We ran r²SCAN on the (11-20) surface of trigonal RuCo<sub>2</sub>Ag [P3m1, trigonal] (7.9 Å film) and found that its mean nearest-neighbour distance is 2.456 Å, its separation of the film's two opposite outermost atomic planes is 7.212 Å and its closest atom–atom distance is 2.328 Å.
We ran r²SCAN on the (10-10) surface of hexagonal ZrCu<sub>2</sub>Sn [P6<sub>3</sub>/mmc, hexagonal] (7.4 Å film) and found that its mean nearest-neighbour distance is 2.555 Å, its separation of the film's two opposite outermost atomic planes is 6.144 Å and its closest atom–atom distance is 2.393 Å.
When the (100) surface of tetragonal CaRhBi<sub>2</sub> [P4/nmm, tetragonal] (9.0 Å film) is calculated with r²SCAN, the mean nearest-neighbour distance is 2.834 Å, the separation of the film's two opposite outermost atomic planes is 7.362 Å and the closest atom–atom distance is 2.604 Å.
When a sheet of HfTa2Se6 [C2/m] (2 layers) is calculated with r2SCAN+D3(BJ), the mean nearest-neighbour distance is 2.602 Å, the distance between the outermost atomic planes is 9.504 Å and the mean interlayer distance is 6.244 Å.
We ran r²SCAN on the (101) surface of tetragonal Ti<sub>5</sub>PdSb<sub>2</sub> [I4/mcm, tetragonal] (11.5 Å film) and found that its mean nearest-neighbour distance is 2.689 Å, its separation of the film's two opposite outermost atomic planes is 10.14 Å and its closest atom–atom distance is 2.508 Å.
When the (110) surface of Rh5Pt [P4/mmm] (7.6 Å film) is calculated with r²SCAN, the mean nearest-neighbour distance is 2.638 Å, the separation of the film's two opposite outermost atomic planes is 5.710 Å and the closest atom–atom distance is 2.605 Å.
When the (010) surface of monoclinic PtNiCu<sub>2</sub>Al<sub>6</sub> [Cm, monoclinic] (6.2 Å film) is calculated with r²SCAN, the mean nearest-neighbour distance is 2.436 Å, the separation of the film's two opposite outermost atomic planes is 4.320 Å and the closest atom–atom distance is 2.348 Å.
When the (0001) surface of Sc2Ni6Si [P-3m1] (15.9 Å film) is calculated with r²SCAN, the mean nearest-neighbour distance is 2.348 Å, the separation of the film's two opposite outermost atomic planes is 13.96 Å and the closest atom–atom distance is 2.243 Å.